Computed values

URb2Si4O12 (space group P-1) by r2SCAN -> mean Bader basin volume V_Bader of Rb 27.6 Å³, mean Bader basin volume V_Bader of U 14.7 Å³, mean Bader basin volume V_Bader of Si 2.8 Å³, mean Bader basin volume V_Bader of O 17.9 Å³